r2SCAN run on lead magnesium selenide Pb2Mg5Se7 [R-3m, rhombohedral] finished: magnetic moment per atom = 0.00 μ_B/atom
DD-r²SCANH with spin-orbit coupling run on CsIrO4 [C2/c] finished: calculated energy band gap = 3.15 eV
r2SCAN run on Li17Cr7O24 [P1] (remark: the magnetic order is undecided) finished: magnetic moment per atom = 0.23 μ_B/atom
r2SCAN run on manganese iron oxide MnFe2O6 [P312, trigonal] finished: highest magnetic moment on any atom = 3.78 Bohr magnetons, magnetization = 0.14 T, energy by which FM order is favored over the best competing order = -114 meV per magnetic atom